Calculated properties

Ag<sub>3</sub>Cu<sub>2</sub> intermetallic (P4/nmm, #129), (101) surface plane, slab thickness = 5.6 Å | DFT (r2SCAN) | work function 4.4 eV
PdF<sub>3</sub> (palladium fluoride) (P321, #150), (10-10) surface plane, slab thickness = 15.6 Å | SOGGA | work function 7.8 eV